First-principles data

Calculations on NaAuO<sub>2</sub> (sodium aurate) (C2/m) with PBE yield a mean distance from the Au site to its 4 nearest neighbours of 2.033 Å.